Task: estimate the r²SCAN result for ThCr2Si2-type SmCo2Si2.
Answer: V$_{zz}$(Co) -4.25 ×10²¹ V/m², η$_Q$(Co) 0.00, magnitude of the Co quadrupole coupling constant 43.1 MHz, position of the highest-frequency peak in the cobalt NQR spectrum 9.24 MHz, V$_{zz}$(Si) 2.60 ×10²¹ V/m² and η$_Q$(Si) 0.00

Task: estimate the r²SCAN result for Ga$_2$LaCa [P4/mmm].
Answer: reflectivity (450 nm) 61 %, reflectivity (550 nm) 65 %, reflectivity (633 nm) 64 % and reflectivity (650 nm) 63 %

Task: estimate the r²SCAN result for Ca3Au2In3 [P-62m].
Answer: 5d orbital population per Au atom (occupied states) 9.8, gold 5d band centre (filled states only, Fermi level at zero) -4.89 eV, 5s orbital population per In atom (occupied states) 1.4, indium 5s band centre (filled states only, Fermi level at zero) -5.28 eV, 5p orbital population per In atom (occupied states) 2.6 and indium 5p band centre (filled states only, Fermi level at zero) -2.14 eV

Q: What does r²SCAN give for Y2RhIn3 [Pmm2]?
A: The imaginary part of the dielectric constant due to interband transitions at 3 eV is 14 and the imaginary part of the dielectric constant due to interband transitions at 5 eV is 7.6.

Task: estimate the r²SCAN result for CaNiBN [P4/nmm].
Answer: CIELAB lightness L* 73, a* -1, b* value 9 and colour coordinate C* (CIELAB) 9

Task: estimate the HSE result for Sb(CH$_3$)(N$_3$)$_2$ [P$\bar{1}$].
Answer: calculated minimum direct band gap 3.88 eV, calculated E$_{gap}$ with SO coupling 3.64 eV and calculated direct band gap with SOC 3.83 eV

Q: What does r²SCAN give for In$_5$Hf$_6$Sb [Cmmm]?
A: The E$_f$ is -0.2 eV atom⁻¹.

Q: What does r²SCAN give for Pd$_4$Ca$_3$ [R$\bar{3}$]?
A: The reflectivity (450 nm) is 37 %, the reflectivity (550 nm) is 43 %, the reflectivity (633 nm) is 53 % and the reflectivity (650 nm) is 56 %.

Q: What does r²SCAN shifted to the HSE06 gap give for TmFrO$_2$ [P6$_3$/mmc] (remark: 4f levels left out)?
A: The direct absorption onset at α = 1 μm⁻¹ is 4.31 eV, the calculated absorption onset energy minus bandgap is 0.43 eV, the direct absorption onset at α = 10 μm⁻¹ is 5.47 eV, the direct absorption coefficient at 589 nm is 0.00 per μm and the η$_{max}$ of an ideal 0.5 μm thick solar cell (direct transitions only) is 0.0 %.

Q: What does r²SCAN give for Pt$_2$NbTi [P4/mmm]?
A: The plasma energy is 5.94 eV, the root-mean-square Fermi velocity is 5.85 ×10⁵ m/s, the ρ·λ is 8.67 ×10⁻¹⁶ Ω m², the lowest plasma frequency ω$_p$ is 5.93 eV, the maximum plasma energy ħω_p is 5.97 eV and the resistivity–mean free path product along the best axis is 8.64 ×10⁻¹⁶ Ω m².

Q: What does r²SCAN give for Sn$_4$Pd$_6$La [P$\bar{6}$m2]?
A: The plasma energy is 3.54 eV, the root-mean-square Fermi velocity is 4.37 ×10⁵ m/s, the ρ·λ is 18.9 ×10⁻¹⁶ Ω m², the lowest plasma frequency ω$_p$ is 3.29 eV, the maximum plasma energy ħω_p is 3.98 eV and the resistivity–mean free path product along the best axis is 14.3 ×10⁻¹⁶ Ω m².

Task: estimate the r²SCAN result for Pt$_2$MgAcLi [I$\bar{4}$m2].
Answer: E$_f$ -0.9 eV atom⁻¹